DFT results

| Compound | Case | Method | Remark | Result |
|---|---|---|---|---|
| clean Cu(111) | reaction [C6H3N3]H* + RuO4 → [C6H3N3]ORuO2(OH)* at a full inhibitor layer of benzotriazole (bound by benzotriazole → C6H4N3* + ½ H2; 4.7 per nm²), in-plane cell area 1.48 nm² | rev-vdW-DF2//r²SCAN+rVV10 | not checked against measurements; from a constrained structure, not a true saddle | ΔE‡ relative to the separated reactants 0.18 eV |
| H loss from adsorbed Mo(NH)F5 to give MoNF5* and H* on β-Mo2N(001) with Mo/N termination | - | rev-vdW-DF2 | this method puts whole depositions too far uphill | reaction energy with each species adsorbed separately -0.60 eV |